amorphous HfO₂ with 6.7 OH/nm², reaction O-H* + HfI4 → O-HfI3* + HI at a full inhibitor layer of acetylacetone (enol) (bound by Hacac + OH* → C5H7O2* + H2O; 3.3 per nm²), less one molecule per cell,, 1.19 nm² supercell | r²SCAN+rVV10 (remark: an unconfirmed saddle; one patch of a glass that a learned potential made) | dTS(H–I), reacting atoms: 1.68 Å | dTS(Hf–O), reacting atoms: 1.90 Å | dTS(O–H), reacting atoms: 1.80 Å | dTS(Hf–I), reacting atoms: 3.28 Å